Compound	Symmetry	System	Method	ΔM_tot of the cell on adding one Au atom [μB]
Hf2B3	Cmcm	interstitial Au	r2SCAN	0.00